At the rev-vdW-DF2 level, Mo(N(CH₃)₂) adsorbate on Mo₅Si₃(110) with Si termination shows a smallest bond length between Mo of the adsorbate and Si of the surface of 2.39 Å, a minimum Mo-Mo bond length between adsorbate and surface of 3.07 Å, a Mo–N bond distance in the adsorbate of 1.93 Å and a longest carbon-nitrogen bond length in the adsorbate of 1.46 Å.
At the rev-vdW-DF2 level, Mo((CH3)3CN) adsorbed on Si-terminated hexagonal MoSi2(10-11) shows a smallest bond length between Mo of the adsorbate and Si of the surface of 2.36 Å, a minimum Mo-Mo bond length between adsorbate and surface of 2.60 Å, a smallest bond length between N of the adsorbate and Si of the surface of 1.83 Å, a r_max(C–C), adsorbate-internal bonds of 1.54 Å, a Mo–N bond distance in the adsorbate of 2.28 Å and a C–N bond distance in the adsorbate of 1.50 Å.